[r²SCAN+rVV10] porous organosilicate glass (SiCOH) with two methyl groups to three Si (modelled as Si27C18O45H54), reaction Si-CH3 + H2O → Si-OH + CH4 of one molecule with one Si-CH3 bond, at one 1.84 Å bond picked as typical, with the attacked Si bonded to 3 O and 1 C, and the leaving C to 3 H and 1 Si at angles of 111°, 111° and 112° to the bond, in the product (remark: the glass is a bond-switching model): QTAIM charge of the attacked Si center = 3.26 e, QTAIM charge of the molecule's O atom = -1.44 e
[r²SCAN+rVV10] amorphous hydrogenated silicon carbonitride (a-SiCN:H) containing 39 at.% hydrogen (Si₃₆N₂₂C₂₈H₅₄ model), reaction Si-CH3 + HCl → Si-Cl + CH4 of one molecule with one Si-CH3 bond, at one 1.87 Å bond picked for a low transition state, with the attacked Si bonded to 1 N and 3 C, and the leaving C to 3 H and 1 Si at angles of 111°, 111° and 112° to the bond, with the molecule beside it, before it reacts (remark: the glass is a bond-switching model): QTAIM charge of the attacked Si center = 2.88 e, net Bader charge on the departing C = -0.66 e, QTAIM charge of the molecule's Cl atom = -0.30 e, Bader charge on the transferred H atom = 0.30 e
[r²SCAN+rVV10] hydrogenated a-Si containing 10 atomic percent hydrogen (represented by H₁₂Si₁₀₈), reaction Si-Si + HF → Si-F + H-Si of one molecule with one Si-Si bond, at one 2.45 Å bond picked for a low transition state, with the attacked Si bonded to 4 Si, and the leaving Si to 4 Si at angles of 102°, 114° and 118° to the bond, at the transition state (remark: a learned potential made the glass; other bonds change too; the highest of 4 saddles; a higher saddle may lie on the way): QTAIM charge of the attacked Si center = 0.04 e, net Bader charge on the departing Si = 0.08 e, QTAIM charge of the molecule's F atom = -0.78 e, Bader charge on the transferred H atom = -0.13 e
[r²SCAN+rVV10] Si₃₆O₇₅H₆ model of amorphous SiO₂ with a 1:6 OH-to-Si ratio, reaction Si-OH + H2O → Si-OH + H2O of one molecule with one Si-OH bond, at one 1.62 Å bond picked for a low transition state, with the attacked Si bonded to 4 O, and the leaving O to 1 H and 1 Si at an angle of 114° to the bond, in the product (remark: the glass is a bond-switching model): QTAIM charge of the attacked Si center = 3.25 e, QTAIM charge of the molecule's O atom = -1.47 e
[r²SCAN+rVV10] organosilicate glass (SiCOH) with one methyl group to each Si (modelled as Si22C22O33H66), reaction Si-CH3 + H2 → Si-H + CH4 of one molecule with one Si-CH3 bond, at one 1.85 Å bond picked for a low product, with the attacked Si bonded to 3 O and 1 C, and the leaving C to 3 H and 1 Si at angles of 110°, 110° and 113° to the bond, with the molecule beside it, before it reacts (remark: the glass is a bond-switching model): QTAIM charge of the attacked Si center = 3.15 e, net Bader charge on the departing C = -0.72 e, Bader charge on the attacking H atom of the molecule = 0.00 e, Bader charge on the transferred H atom = 0.00 e
[r²SCAN+rVV10] low-density amorphous form of SiO₂, reaction Si-O + HF → Si-F + H-O of one molecule with one Si-O bond, at one 1.62 Å bond picked as typical, with the attacked Si bonded to 4 O, and the leaving O to 2 Si at an angle of 129° to the bond, in the product (remark: the glass is a bond-switching model): QTAIM charge of the attacked Si center = 3.27 e, net Bader charge on the departing O = -1.46 e, QTAIM charge of the molecule's F atom = -0.85 e, Bader charge on the transferred H atom = 0.67 e
[r²SCAN+rVV10] amorphous SiOCN (hydrogen content 11 at.%, cell composition Si₄₀O₄₀N₁₈C₁₀H₁₄), reaction Si-O + H2O → Si-OH + H-O of one molecule with one Si-O bond, at one 1.66 Å bond picked as typical, with the attacked Si bonded to 2 O, 1 N and 1 C, and the leaving O to 2 Si at an angle of 120° to the bond, at the transition state (remark: the glass is a bond-switching model; the attacked bond doesn't fully break): QTAIM charge of the attacked Si center = 3.10 e, net Bader charge on the departing O = -1.55 e, QTAIM charge of the molecule's O atom = -1.42 e, Bader charge on the transferred H atom = 0.65 e
[r²SCAN+rVV10] a-SiOₓ (x = 1.5, Si₄₄O₆₆ model), reaction Si-Si + HF → Si-F + H-Si of one molecule with one Si-Si bond, at one 2.34 Å bond picked as typical, with the attacked Si bonded to 2 O and 2 Si, and the leaving Si to 4 Si at angles of 96°, 97° and 104° to the bond, before the molecule comes (remark: the glass is a bond-switching model): QTAIM charge of the attacked Si center = 1.58 e, net Bader charge on the departing Si = 0.24 e
[r²SCAN+rVV10] amorphous Si₃N₄ network, reaction Si-N + H2S → Si-SH + H-N of one molecule with one Si-N bond, at one 1.74 Å bond picked as typical, with the attacked Si bonded to 4 N, and the leaving N to 3 Si at angles of 109° and 130° to the bond, at the transition state (remark: a learned potential made the glass; other bonds change too; the attacked bond doesn't fully break): QTAIM charge of the attacked Si center = 3.04 e, net Bader charge on the departing N = -2.20 e, QTAIM charge of the molecule's S atom = -0.76 e, Bader charge on the transferred H atom = 0.27 e
[r²SCAN+rVV10] a-SiC:H with 42 at.% H (modeled as Si₄₀C₄₄H₆₀), reaction Si-CH3 + HF → Si-F + CH4 of one molecule with one Si-CH3 bond, at one 1.88 Å bond picked as typical, with the attacked Si bonded to 4 C, and the leaving C to 3 H and 1 Si at angles of 106°, 108° and 120° to the bond, with the molecule beside it, before it reacts (remark: the glass is a bond-switching model): QTAIM charge of the attacked Si center = 2.78 e, net Bader charge on the departing C = -0.72 e, QTAIM charge of the molecule's F atom = -0.78 e, Bader charge on the transferred H atom = 0.71 e
[r²SCAN+rVV10] amorphous silicon nitride with 20 at.% incorporated H (SiN:H, simulated as Si₄₄N₆₂H₂₆), reaction Si-N + NH3 → Si-NH2 + H-N of one molecule with one Si-N bond, at one 1.71 Å bond picked as typical, with the attacked Si bonded to 4 N, and the leaving N to 3 Si at angles of 111° and 131° to the bond, at the transition state (remark: the glass is a bond-switching model; the attacked bond doesn't fully break): QTAIM charge of the attacked Si center = 3.07 e, net Bader charge on the departing N = -2.16 e, QTAIM charge of the molecule's N atom = -1.58 e, Bader charge on the transferred H atom = 0.47 e
[r²SCAN+rVV10] PSG with a 1:8 P:Si atomic ratio (modeled as Si₃₂P₄O₇₄), reaction Si-O + HF → Si-F + H-O of one molecule with one Si-O bond, at one 1.6 Å bond picked as typical, with the attacked Si bonded to 4 O, and the leaving O to 2 Si at an angle of 156° to the bond, at the transition state (remark: the glass is a bond-switching model): QTAIM charge of the attacked Si center = 3.28 e, net Bader charge on the departing O = -1.54 e, QTAIM charge of the molecule's F atom = -0.82 e, Bader charge on the transferred H atom = 0.68 e
[r²SCAN+rVV10] Si₃₀C₁₀O₅₅H₃₀ model of organosilicate glass (SiCOH) with a methyl-to-silicon ratio of 1:3, reaction Si-O + H2O → Si-OH + H-O of one molecule with one Si-O bond, at one 1.6 Å bond picked as typical, with the attacked Si bonded to 4 O, and the leaving O to 2 Si at an angle of 164° to the bond, in the product (remark: the glass is a bond-switching model): QTAIM charge of the attacked Si center = 3.26 e, net Bader charge on the departing O = -1.47 e, QTAIM charge of the molecule's O atom = -1.47 e, Bader charge on the transferred H atom = 0.65 e
[r²SCAN+rVV10] silicon-rich hydrogenated amorphous silicon nitride (SiN:H) with 13% H (modelled as Si52N56H16), reaction Si-Si + H2O → Si-OH + H-Si of one molecule with one Si-Si bond, at one 2.5 Å bond picked as typical, with the attacked Si bonded to 3 N and 1 Si, and the leaving Si to 3 N and 1 Si at angles of 81°, 109° and 133° to the bond, before the molecule comes (remark: the glass is a bond-switching model): QTAIM charge of the attacked Si center = 2.14 e, net Bader charge on the departing Si = 2.38 e
[r²SCAN+rVV10] amorphous hydrogenated silicon carbonitride (a-SiCN:H) containing 21 at.% hydrogen (Si₄₆N₃₂C₂₆H₂₈ model), reaction Si-H + H2O → Si-OH + H2 of one molecule with one Si-H bond, at one 1.46 Å bond picked as typical, with the attacked Si bonded to 1 H and 3 N, and the leaving H to 1 Si, with the molecule beside it, before it reacts (remark: the glass is a bond-switching model; other bonds change too): QTAIM charge of the attacked Si center = 2.98 e, net Bader charge on the departing H = -0.67 e, QTAIM charge of the molecule's O atom = -1.29 e, Bader charge on the transferred H atom = 0.60 e
[r²SCAN+rVV10] amorphous SiBCN (hydrogen content 8 at.%, cell composition Si₂₈B₂₄N₅₄C₈H₁₀), reaction Si-N + H2O → Si-OH + H-N of one molecule with one Si-N bond, at one 1.84 Å bond picked for a low transition state, with the attacked Si bonded to 4 N, and the leaving N to 3 Si at angles of 108° and 129° to the bond, before the molecule comes (remark: the glass is a bond-switching model): QTAIM charge of the attacked Si center = 3.05 e, net Bader charge on the departing N = -2.28 e
[r²SCAN+rVV10] borophosphosilicate glass with three B and two P to 14 Si (modelled as Si28B6P4O75), reaction Si-O + H2O → Si-OH + H-O of one molecule with one Si-O bond, at one 1.64 Å bond picked as typical, with the attacked Si bonded to 4 O, and the leaving O to 2 Si at an angle of 128° to the bond, in the product (remark: the glass is a bond-switching model): QTAIM charge of the attacked Si center = 3.26 e, net Bader charge on the departing O = -1.47 e, QTAIM charge of the molecule's O atom = -1.52 e, Bader charge on the transferred H atom = 0.67 e
[r²SCAN+rVV10] amorphous Si2N2O, reaction Si-O + H2O → Si-OH + H-O of one molecule with one Si-O bond, at one 1.64 Å bond picked as typical, with the attacked Si bonded to 1 O and 3 N, and the leaving O to 2 Si at an angle of 128° to the bond, at the transition state (remark: a learned potential made the glass; the attacked bond doesn't fully break): QTAIM charge of the attacked Si center = 3.10 e, net Bader charge on the departing O = -1.54 e, QTAIM charge of the molecule's O atom = -1.42 e, Bader charge on the transferred H atom = 0.66 e
[r²SCAN+rVV10] amorphous Al₂SiO₅ network, reaction Si-O + HF → Si-F + H-O of one molecule with one Si-O bond, at one 1.7 Å bond picked as typical, with the attacked Si bonded to 4 O, and the leaving O to 2 Si and 1 Al at angles of 92° and 139° to the bond, at the transition state (remark: a learned potential made the glass; other bonds change too): QTAIM charge of the attacked Si center = 3.24 e, net Bader charge on the departing O = -1.58 e, QTAIM charge of the molecule's F atom = -0.80 e, Bader charge on the transferred H atom = 0.69 e